Simulation summary

crystal  symmetry  system  functional  remark  result
O vacancy near where Al2O3 meets the cation-terminated (001) face of In0.5Ga0.5As  -  0.0 Å into the amorphous Al2O3 from interface 2, the lower cation-terminated (001) face of In0.5Ga0.5As against Al2O3, total charge +1, reaction: H in the O vacancy → the vacancy + H on a nearby anion  r²SCAN + transition-state theory with a kT/h prefactor  one path at one site in one model; not checked against measurements  lg(k_f/s⁻¹), ZPE-corrected, at 125 °C -10.5; lg(k_f/s⁻¹), ZPE-corrected, at 400 °C -0.7
β-Si3N4  P63/m  Se on N's site, charge -2, spin 1/2, on the N site with 3 Si at a mean 1.74 Å, about C1 symmetry, nucleus: Si with 3 N at 1.79 to 1.86 Å, 1 Se at 2.36 Å and 1 Si at 2.45 Å, 2.99 Å from the atom with the most spin  PBEsol on HSE06 geometries  this charge is never the stable one; the isotropic part lacks core polarization  isotropic hyperfine interaction with the ²⁹Si nucleus -129 MHz; ²⁹Si anisotropic hyperfine parameter b (with A∥ = a + 2b) -9.15 MHz
monoclinic HfO2 (-111) surface after fluorination (18.3 × 10¹⁴ F atoms/cm²)  -  surface F atom (bonded to Hf, and to Mo of the adsorbate; level with the adsorbate-free surface's top heavy atom) beside intact adsorbed MoOCl4, surface coverage 0.76 nm⁻²  r²SCAN on r²SCAN+rVV10 geometries  the surface is metastable, as it has a lower form  Bader charge on F in the ground state -0.71 e; final-state partial charge on F from Bader analysis, including the charge of the core hole 0.00 e
initially bare TiN(100), with N replaced by O at 2.8 per nm²  -  recoil ejection of Ti from the surface, kick along the outward normal to Ti, 3 Ti-N and 2 Ti-O bonds to the surface, 0.22 Å below the highest atom, 0.71 nm² cell at 0 K  PBEsol on r²SCAN geometries  not checked against measurements; the free atom's calculated spin isn't the real one's  vertical dissociation energy for removing a neutral titanium atom at fixed geometry 9.69 eV
HBr/Ge(100) at a coverage of 0.8 HBr per nm² (starting from the clean p(2×2) buckled-dimer surface)  -  recoil ejection of GeBr from the surface, one run with GeBr recoiling as a unit at an initial 7.327 eV along the outward normal, bound to the surface by 3 Ge–Ge bonds, its Ge starting 2.23 Å below the uppermost atom, 1.28 nm² supercell at 0 K  r²SCAN molecular dynamics  -  magnetic moment enclosed by the atom-centred spheres of the GeBr at a simulation time of 18.39 fs 0.00 μB; magnetic moment enclosed by the atom-centred spheres of the GeBr at a simulation time of 35.99 fs 0.00 μB; magnetic moment enclosed by the atom-centred spheres of the GeBr at a simulation time of 57.99 fs 0.00 μB; magnetic moment enclosed by the atom-centred spheres of the GeBr at a simulation time of 82.19 fs 0.00 μB; magnetic moment enclosed by the atom-centred spheres of the GeBr at a simulation time of 108.59 fs 0.00 μB; magnetic moment enclosed by the atom-centred spheres of the GeBr at a simulation time of 141.59 fs 0.00 μB
monoclinic ZrO2  P21/c  C on O's site next to Mg on Zr's site, charge +1, spin 1/2, on the O site with 3 Zr at a mean 2.09 Å, about C1 symmetry, nucleus: Zr with 7 O at 2.05 to 2.30 Å, 3.0 Å from the atom with the most spin  HSE06  this charge is never the stable one; the isotropic part is numerically unsure by about 3 MHz; the isotropic part lacks core polarization  ⁹¹Zr isotropic hyperfine coupling constant -25.9 MHz
wurtzite gallium mononitride  P63mc  vacancy–oxygen complex (V_N–O_N), total spin moment of 0 μB in the +2 charge state and 1 μB in the +1 charge state, with a metastable structure in the +2 charge state  r²SCAN + one-dimensional multiphonon theory with HSE06 coupling  the pair isn't bound at some charges; other routes probably dominate; such values missed their lab check badly, and real capture can be far faster  direct nonradiative multiphonon hole capture cross section at T = 300 K, initial charge state +1 1e-22 cm²
N on O's site near the interface of amorphous SiO2 on amorphous InGaZnO4  -  1.3 Å into the amorphous InGaZnO4 from interface 1, at a site bonded to 1 Ga + 2 In  TASK  one site in one model; includes a wider rearrangement of the stack; a lower state of another sort isn't counted; not converged with the cell's size; an unsure charge correction; the same calculation in HSE06 missed its lab check  effective correlation energy U for defect charge q = +4 0.63 eV
zirconium(IV) silicate (ZrSiO4)  I41/amd  nitrogen–nitrogen complex (N_O–N_O), charge +1, spin 1/2, about C1 symmetry, nucleus: O with 1 Si at 1.61 Å and 2 Zr at 2.15 to 2.31 Å, 2.83 Å from the atom with the most spin  HSE06  a lower, rearranged state exists  PAW-sphere p spin population of the atom 0.012 electrons
a-Ga-Zn-O (cation ratio Ga:Zn = 5:1)  -  O atom (bonded to 3 Ga; 2.81 Å from the defect) at interstitial H (charge -1; as a hydroxyl; nearest metals Ga at 2.3 Å, Ga at 2.6 Å, Ga at 2.7 Å, Zn at 3.0 Å and Ga at 3.2 Å)  LAK on r²SCAN geometries  such values missed their lab check; a learned potential made the glass; metals trap two of the electrons; includes a lasting rearrangement of the glass  ¹⁷O C_Q 5.64 MHz
magnesium monoxide (MgO)  Fm-3m  titanium–gallium complex (Ti_Mg–Ga_Mg), lowest-energy configuration for each charge state  DD-r²SCAN  the pair may not be bound; the supercell may bias an open shell's anisotropy; not checked against measurements  lower bound over defect orientations of the formation energy change per unit tensile biaxial strain in the (001) plane, charge +2, Fermi level at VBM -73 meV/%; maximum dE_f/dε over defect orientations for biaxial tensile strain in the (001) plane, q = +2, E_F at the VBM -36 meV/%; strain sensitivity of the defect formation energy under [110] uniaxial tensile stress, signed minimum over orientations (q = +2, Fermi level at VBM) -37 meV/%; upper limit over orientations of the formation energy vs. tensile strain slope, uniaxial stress along [110], charge +2, Fermi energy at the valence band edge -17 meV/%
4H-carborundum  -  carbon vacancy neighboring a substitutional vanadium impurity at the silicon site, at the hexagonal C site and the quasi-cubic Si site, total magnetic moment 0 μB (charge -1) and 1 μB (charge -2), metastable state of charge -1  HISS  may be a broken-symmetry spin state; such values missed their lab check  emission linewidth at 0 K for electron capture by the -1 charge state 0.39 eV; PL band width W(0 K) for hole capture by the -2 state 0.41 eV
transition state of the gas-phase reaction Ru(EtCp)(dmpd) + Si(NH2)4 → Ru(dmpd)(NH2) + Si(NH2)3(cyclo[C(CH2CH3)CHCHCHCH])  -  singlet path, step 2 of 2; second reactant: a molecular model of an amino group; surface modeled: silicon nitride; dmpd: 2,4-dimethylpentadienyl  ωB97X-D3(BJ)  another of the model's groups binds in the highest saddle, which may lie too low  Si–C separation for the bond created by the reaction 1.90 Å; bond order (Mayer) of the Si–C bond formed on going from reactants to products 0.90
a Ga vacancy near the interface of Si3N4 on the polar faces of Al0.25Ga0.75N  -  0.7 Å into the Al0.25Ga0.75N from interface 1, the metal face, (0001), of Al0.25Ga0.75N against Si3N4, at a site bonded to 4 N  TASK  one site in one model; the same calculation in HSE06 missed its lab check  ε(-1/-2) − E_VBM, Al0.25Ga0.75N 1.80 eV; ε(-2/-3) − E_VBM, Al0.25Ga0.75N 2.35 eV
Au on Ru's site in amorphous Ru50Zr50  -  mean over sites  PBEsol on r²SCAN geometries  the same calculation in r2SCAN missed its lab check; a learned potential made the glass; sites were chosen for an easy hop of the host's atom  vacancy-assisted diffusion activation energy measured from the Ru self-diffusion value (difference of migration barriers, less the binding to the vacancy) -0.23 eV
adsorbed H atom on the Si-terminated Mo3Si(110) surface precovered with 3.0 CO/nm²  -  slab cell with a surface area of 1.35 nm²  RPBE//rev-vdW-DF2  the same calculation in rev-vdW-DF2 missed its lab check on clean surfaces  formation energy w.r.t. H2 gas 0.05 eV; shift in adsorption energy vs. the clean surface (positive if weaker) -0.02 eV
amorphous phase of In-Ga-Zn-O with 1:3:6 cation stoichiometry  -  In atom (bonded to 5 O; 3.86 Å from the defect) at interstitial H (charge +1; as a hydroxyl; nearest metals Zn at 2.4 Å, Zn at 2.4 Å, Zn at 2.6 Å, Ga at 2.8 Å and Zn at 2.8 Å)  HSE06 on r²SCAN geometries  such values missed their lab check, which had only other elements; a learned potential made the glass; includes a lasting rearrangement of the glass  ¹¹⁵In quadrupolar coupling constant C_Q 334 MHz
a-Ga-Zn-O (cation ratio Ga:Zn = 1:1)  -  O atom (bonded to 1 Ga and 3 Zn; 3.26 Å from the defect) at an O vacancy with one H 2.4 Å away (charge -1; as H on metal; the missing O was bonded to 1 Ga and 2 Zn; the metals nearest to the vacant site are Ga at 1.4 Å, Zn at 1.6 Å, Zn at 1.7 Å, Ga at 3.3 Å and Ga at 3.4 Å)  HSE06 on r²SCAN geometries  such values missed their lab check; a learned potential made the glass; metals trap two of the electrons  ¹⁷O C_Q -2.41 MHz
substitutional P on the W site in amorphous Ta40W35Si25  -  arithmetic mean over sites  r²SCAN  a learned potential made the glass  net atomic charge of P from Bader analysis -1.25 e; V_Bader(P) 16.9 Å³; P magmom 0 μB; distance from P to its nearest neighbor 2.44 Å
gaseous Pt(CO)2(PMe3)  -  name: dicarbonyl(trimethylphosphine)platinum  binary-encounter-Bethe (BEB) theory on Hartree-Fock orbitals with an ωB97M-V threshold  not checked against measurements  electron-impact TICS at 8 eV 0.0516 Å²; electron-impact TICS at 10 eV 0.541 Å²; electron-impact TICS at 12 eV 1.47 Å²; electron-impact TICS at 15 eV 3.30 Å²; electron-impact TICS at 20 eV 7.67 Å²; electron-impact TICS at 30 eV 15.0 Å²
α-cristobalite SiO2(101) surface with 4.9 single silanol groups per nm²  -  band of the antisymmetric Mo-Cl stretch of Cl bonded to Mo (one mode per cell) at the reacting site before the step O-MoCl4* + SiH4 → O-MoHCl3* + SiH3Cl (earlier: MoCl5 binds at O-H and loses Cl as HCl), 1.6 nm² per periodic cell  PBEsol  not checked against measurements  per-cell infrared absorption intensity for light polarized normal to the surface 0.3 km/mol
bare, unpassivated (110) InAs  -  F atom (in F5W; bonded to W; F-W 1.89 Å) of the adsorbed product of the step WF6 → WF5* + F*, surface coverage 0.64 nm⁻²  HSE06 ΔSCF on r²SCAN+rVV10 geometries  not checked against measurements; the product may have lower forms; less sure, as electrons probably drifted into a level that the hole pulls down  F 1s BE shift (reference: F attached to W in WF6 vapor) -4.37 eV
reaction tmm* → CH2C(CH)CH2* + H* on Al/Cu-terminated η2-CuAl(001) (axes b < c < a)  -  tmm: trimethylenemethane  r²SCAN+rVV10//rev-vdW-DF2  not checked against measurements  ΔE of reaction with adsorbates at infinite separation 1.00 eV
O vacancy near the interface of SiO2 on the (0001) and (000-1) faces of 4H-SiC  -  5.2 Å into the amorphous SiO2 from interface 1, the Si face, (0001), of 4H-SiC against SiO2, total charge 0, reaction: Si-Si + NH3 → Si-NH2 + H-Si  r²SCAN  one path at one site in one model; an end point may not be fully relaxed; more than one step, with one saddle converged; the path dips below its start; the reactants have a lower arrangement; only H's modes are counted, with one too many at the saddle; not checked against measurements  change in forward barrier height due to zero-point energy, for hydrogen -0.043 eV; ZPE correction to E_a,fwd with D in place of H -0.031 eV; ΔZPE‡_rev (H) 0.045 eV; ZPVE correction to the reverse reaction barrier with D 0.032 eV; reaction ZPE change, products minus reactants, with ¹H -0.089 eV; ZPE(final state) − ZPE(initial state), D isotope -0.063 eV